Computed values

Crystal	Space group	Case	Theory	Result
Na2ScInCl6	R3, rhombohedral	-	r²SCAN	lowest zone-center optical phonon frequency (negative if imaginary) 43.52 cm-1; average ε∞ 3.203; isotropically averaged refractive index n(λ → ∞) 1.790; birefringence (ne − no) 0.001
InGaAlVAs4	Pm, monoclinic	+1.6% [100] uniaxial strain	SevenNet-0 (machine-learned potential)	lowest zone-center optical phonon frequency (negative if imaginary) 43.29 cm-1
Sc3AgAl3Ge2	P-62m, hexagonal	-	GGA-PBEsol	lowest zone-center optical phonon frequency (negative if imaginary) 104.2 cm-1; phonon-limited basal-plane resistivity at 300 K 48.16 μΩ·cm; phonon contribution to the c-axis resistivity at 300 K 97.56 μΩ·cm; dimensionless electron–phonon coupling λel-ph 0.507; electronic MFP λe (T = 300 K) 3.749 nm
Cs3Au2Br	Immm, orthorhombic	-	HSE	lowest zone-center optical phonon frequency (negative if imaginary) 26.34 cm-1
ZrSn2S5Se	P3m1, trigonal	-1.6% isotropic strain within the (0001) plane	PET-OMat-S+D3(BJ) (machine-learned potential)	lowest zone-center optical phonon frequency (negative if imaginary) 22.77 cm-1
YAgS2	P3m1, trigonal	-	GGA-PBEsol	lowest zone-center optical phonon frequency (negative if imaginary) 66.41 cm-1; average ε∞ 7.451; isotropically averaged refractive index n(λ → ∞) 2.730; birefringence (ne − no) -0.029
InGa3SbAs3	Amm2, orthorhombic	-	r²SCAN	lowest zone-center optical phonon frequency (negative if imaginary) 48.39 cm-1
Ti6AlSn	P4/mmm, tetragonal	-	PET-OMAD-S (machine-learned potential)	lowest zone-center optical phonon frequency (negative if imaginary) 127.4 cm-1
In2GaAsSb2	P3m1, trigonal	-	r²SCAN	lowest zone-center optical phonon frequency (negative if imaginary) 25.56 cm-1
Nb2Se5	C2/c, monoclinic	-	r²SCAN	lowest zone-center optical phonon frequency (negative if imaginary) 24.89 cm-1
Sr2RuGa	R3m, rhombohedral	-	rev-vdW-DF2	lowest zone-center optical phonon frequency (negative if imaginary) 74.27 cm-1
K3AuI2	I4/mmm	-	HISS+SOC	lowest zone-center optical phonon frequency (negative if imaginary) 21.23 cm-1
Ti2RhPtIn2	P-6m2	-	GGA-PBEsol	lowest zone-center optical phonon frequency (negative if imaginary) 33.48 cm-1
Al2PAs	R-3m, rhombohedral	+1.6% isotropic strain within the (0001) plane	PET-OMat-S (machine-learned potential)	lowest zone-center optical phonon frequency (negative if imaginary) 63.34 cm-1
Cs2Co4Se3S	Amm2	-	GGA-PBEsol	lowest zone-center optical phonon frequency (negative if imaginary) 62.23 cm-1
V2GeN	P63/mmc, hexagonal	lattice parameters set to Ti2GeN values	PET-OMat-S (machine-learned potential)	lowest zone-center optical phonon frequency (negative if imaginary) 57.45 cm-1
NiAlSb	F-43m, cubic	-	HSE	lowest zone-center optical phonon frequency (negative if imaginary) 209.5 cm-1
Th3Se3H3IBr2	Cm, monoclinic	-	HSE06+D3(BJ)	lowest zone-center optical phonon frequency (negative if imaginary) 58.65 cm-1
In3Bi2	P-3m1	on the lattice of In3Sb2	HSE	lowest zone-center optical phonon frequency (negative if imaginary) 42.17 cm-1
MgNiTh2N4	Pmm2, orthorhombic	under +1.5% shear between [001] and [100]	GGA-PBEsol	lowest zone-center optical phonon frequency (negative if imaginary) 72.53 cm-1
Cl	Cmce	at 2 GPa	rVV10	lowest zone-center optical phonon frequency (negative if imaginary) 60.20 cm-1
SrCo2Pb2	I4/mmm	on the lattice of SrCo2Sn2	GGA-PBEsol	lowest zone-center optical phonon frequency (negative if imaginary) 50.64 cm-1
YScIn2N4	I4/mmm, tetragonal	pressurized to 8 GPa	r²SCAN	lowest zone-center optical phonon frequency (negative if imaginary) 129.5 cm-1
RbPbIrH6	P3m1	-	LDA	lowest zone-center optical phonon frequency (negative if imaginary) 47.87 cm-1; average ε∞ 5.873; isotropically averaged refractive index n(λ → ∞) 2.424; birefringence (ne − no) -0.555
cubic CsCdCl3	-	under biaxial strain of +4.5% in the (001) plane, other dimensions fixed	r²SCAN	lowest zone-center optical phonon frequency (negative if imaginary) 43.96 cm-1
HgZn2Se3	Imm2, orthorhombic	-	GGA-PBEsol	lowest zone-center optical phonon frequency (negative if imaginary) 33.21 cm-1; Tr(κL)/3 at 300 K 3.067 W/m-K; average lattice thermal conductivity of the isotopically pure crystal at 300 K 3.096 W/m-K
LiMn3S4F2	P-3m1	-	r²SCAN+rVV10	lowest zone-center optical phonon frequency (negative if imaginary) 31.45 cm-1
LaAg2Al2	I4/mmm, tetragonal	-	GGA-PBEsol	lowest zone-center optical phonon frequency (negative if imaginary) 58.60 cm-1
PNO	I212121, orthorhombic	+1% isotropic strain within the (010) plane	PET-MAD-S 1.6 (machine-learned potential)	lowest zone-center optical phonon frequency (negative if imaginary) 214.4 cm-1; Tr(κL)/3 at 300 K 51.90 W/m-K; average lattice thermal conductivity of the isotopically pure crystal at 300 K 51.96 W/m-K
Sr2Y2NaAgSe6	Amm2, orthorhombic	-	GGA-PBEsol	lowest zone-center optical phonon frequency (negative if imaginary) 31.35 cm-1; average ε∞ 7.122; isotropically averaged refractive index n(λ → ∞) 2.669
H2SeCl	P1, triclinic	pressurized to 2 GPa	rVV10	lowest zone-center optical phonon frequency (negative if imaginary) 40.28 cm-1
Nb5Fe	P4/mmm, tetragonal	-0.8% isotropic strain within the (001) plane	MEAM (force field)	lowest zone-center optical phonon frequency (negative if imaginary) 62.92 cm-1